Q: What does WC give for CsRbCd₂F₆ (Fm-3m, No. 225) (remark: doubtful)?
A: The harmonic average of the effective mass of holes over crystal directions is 1.042 m0.

Task: estimate the DFT (PBE) result for Ga₅AlAs₅P (P3m1, No. 156).
Answer: harmonic average of the effective mass of holes over crystal directions 0.101 m0

Q: What does r2SCAN meta-GGA give for LiNbO3-type zinc metastannate?
A: The harmonic average of the effective mass of holes over crystal directions is 2.283 m0.

Task: estimate the DFT (PBE) result for Cd₂WMoO₈ (P2, No. 3) (-2.4% [001] uniaxial strain) (remark: doubtful).
Answer: harmonic average of the effective mass of holes over crystal directions 1.150 m0

Task: estimate the r2SCAN+rVV10 result for Bi2FeAlO6 (Pmm2) (+2% biaxial strain in the (001) plane, other dimensions held) (remark: not the ground state; doubtful).
Answer: harmonic average of the effective mass of holes over crystal directions 2.941 m0

Q: What does DFT-LDA give for Sc₅Ga₂N₇ (C2/m, No. 12)?
A: The harmonic average of the effective mass of holes over crystal directions is 0.417 m0.

Task: estimate the mBJ result for Cd₄Hg₂SSe₅ (P3m1, No. 156).
Answer: harmonic average of the effective mass of holes over crystal directions 0.359 m0

Q: What does DFT (PBEsol) give for Cs₂AlGaS₄ (C2, No. 5) ((001) biaxial strain, ε_∥ = +2.4%, ε_⊥ = 0) (remark: doubtful)?
A: The harmonic average of the effective mass of holes over crystal directions is 2.590 m0.

Q: What does DFT-LDA give for a two-dimensional (2D) nanosheet of PbO (lead(II) oxide) (using the SnO cell parameters) (remark: doubtful: it relaxed to a cell whose proportions differ from the given one's by over 8%)?
A: The harmonic average of the effective mass of holes over crystal directions is 0.644 m0.

Task: estimate the DFT (PBEsol) result for ScAlGa₂N₄ (Pm, No. 6) (+1.8% shear, axes [001] and [100]) (remark: doubtful).
Answer: harmonic average of the effective mass of holes over crystal directions 1.380 m0

Q: What does DFT-LDA give for Al4P3As (Amm2) (on the lattice of Ga4P3As)?
A: The harmonic average of the effective mass of holes over crystal directions is 0.303 m0.

Task: estimate the SCAN result for Ge₇Si₅ (P3m1, No. 156) (remark: doubtful: the gap is so narrow that the bands may be inverted).
Answer: harmonic average of the effective mass of holes over crystal directions 0.112 m0

Q: What does DFT (PBE) give for ZrGeO4 (P-4m2) (remark: doubtful)?
A: The harmonic average of the effective mass of holes over crystal directions is 1.598 m0.

Task: estimate the optB86b-vdW result for ScSi2TaO8 (I-4m2) (-2% uniaxial strain along [001]).
Answer: harmonic average of the effective mass of holes over crystal directions 2.259 m0

Q: What does DFT (PBE) give for K3TaNb2O9 (Cm) (+3% biaxial strain in the (001) plane) (remark: doubtful)?
A: The harmonic average of the effective mass of holes over crystal directions is 1.638 m0.

Task: estimate the rVV10 result for In₂Ge₂O₅ (P-3m1, No. 164) (remark: doubtful).
Answer: harmonic average of the effective mass of holes over crystal directions 1.188 m0

Q: What does r2SCAN meta-GGA give for YAlTaNbO₈ (P2, No. 3)?
A: The harmonic average of the effective mass of holes over crystal directions is 1.922 m0.

Q: What does DFT (PBEsol) give for SnGeHfSiO₈ (Imm2, No. 44)?
A: The harmonic average of the effective mass of holes over crystal directions is 1.558 m0, the G_H is 115.9 GPa, the aggregate Young's modulus Y (VRH) is 297.8 GPa, the Poisson's ratio ν_H in the Hill approximation is 0.285 and the isotropic aggregate V_P is 7.446 km/s.

Q: What does r2SCAN+D4 give for Na₂SiO₃ (sodium metasilicate) (Cmc2₁, No. 36) (-1% isotropic strain within the (010) plane) (remark: doubtful)?
A: The harmonic average of the effective mass of holes over crystal directions is 3.275 m0.

Q: What does r2SCAN+D3(BJ) give for Al₅NP₃As (Imm2, No. 44) (remark: doubtful)?
A: The harmonic average of the effective mass of holes over crystal directions is 0.378 m0.

Q: What does rVV10 give for ordered W₀.₇₅Mo₀.₂₅Se₂ (Imm2, No. 44) (-1.5% [001] uniaxial strain)?
A: The harmonic average of the effective mass of holes over crystal directions is 0.964 m0, the strain energy is 2.509 meV atom⁻¹ and the σ (uniaxial, tension positive) is -2.529 GPa.

Task: estimate the PBE+D3 result for Ga₂Al₂B₃As₇ (I-4m2, No. 119) (at p = 10 GPa).
Answer: harmonic average of the effective mass of holes over crystal directions 0.214 m0

Task: estimate the DFT (PBEsol) result for Y6ScGaN8 (P2/m) (+1.2% biaxial strain in the (001) plane) (remark: doubtful: the gap is so narrow that the bands may be inverted).
Answer: harmonic average of the effective mass of holes over crystal directions 0.371 m0

Q: What does DFT (PBE) give for β-lithium antimonide (-1.2% isotropic strain within the (111) plane)?
A: The harmonic average of the effective mass of holes over crystal directions is 0.283 m0, the strain energy is 1.819 meV atom⁻¹ and the average in-plane stress (tensile positive) is -1.236 GPa.